Simulation summary

crystal	space group	case	theory	remark	calculated band gap [eV]
BaSrTiRuO6	F-43m	+3% uniaxial strain along [111]	PBEsol	-	0.0
SmFe2C2	I4/mmm	+1.5% biaxial strain in the (100) plane	r²SCAN	doubtful	0.0
IrCu	Pm-3m	-	optB86b-vdW	-	0.0
TiAl3N4	Pm-3m	-	PBEsol	-	0.0
CoPb2	C2/m	-	optB86b-vdW	-	0.0
Ni5GaSi	P4/mmm	-	TM	-	0.0
BaCdBiCl	P4/nmm	-	HSE06	doubtful	0.2
Ti10B5CSi4	Pm	+0.5% uniaxial strain along [100]	r²SCAN	-	0.0